CaHf2TeO8 (Cmmm) by r2SCAN => low-frequency dielectric constant 16
Li2C2N8·2H2O (#2) by HSE06 => clamped-ion dielectric permittivity ε(∞) 2.46, refr. index 1.57, optical anisotropy Δn 0.273, normal-incidence reflectance below the band gap 0.049, electronic polarizability 13.8 Å³ per formula unit
MgHgTe2 (I-42d), holes by HSE06 + SOC => Seebeck coefficient S at T = 300 K and doping concentration 1e+18 cm⁻³ 489 uV/K, Seebeck coefficient S at T = 300 K and doping concentration 1e+19 cm⁻³ 294 uV/K, Seebeck coefficient S at T = 300 K and doping concentration 1e+20 cm⁻³ 122 uV/K, Seebeck coefficient S at T = 300 K and doping concentration 1e+21 cm⁻³ 34 uV/K
W3MoTe6Se2 (P-6m2), at 600 K by r²SCAN+rVV10 => cubic-to-harmonic force ratio in percent at classical thermal displacements 19, % of heat-carrying phonon scattering from 4ph processes 6, tunnelling contribution as a percentage of thermal conductivity 1
silver beryllium tin selenide Ag2BeSnSe4 (#82), mobile holes (h⁺) by HSE06 + SOC => Seebeck coefficient S at T = 600 K and doping concentration 1e+18 cm⁻³ 636 uV/K, Seebeck coefficient S at T = 600 K and doping concentration 1e+19 cm⁻³ 440 uV/K, Seebeck coefficient S at T = 600 K and doping concentration 1e+20 cm⁻³ 258 uV/K, Seebeck coefficient S at T = 600 K and doping concentration 1e+21 cm⁻³ 123 uV/K
lead zirconium oxide PbZrO4 (#109) by r2SCAN => elastic constant C11 351 GPa, elastic constant C12 10.8 GPa, elastic constant C13 145 GPa, elastic constant C33 337 GPa, elastic constant C44 72.9 GPa, elastic constant C66 28.3 GPa
thallium neptunium oxide Tl2NpO4 (#139) by r2SCAN (remark: has imaginary modes; without LO-TO splitting) => ω_max(Γ) 663 cm^-1
indium sulfide In4S3 (#58), at 300 K by r²SCAN+rVV10 => cubic-to-harmonic force ratio in percent at classical thermal displacements 22, % of heat-carrying phonon scattering from 4ph processes 17, tunnelling contribution as a percentage of thermal conductivity 18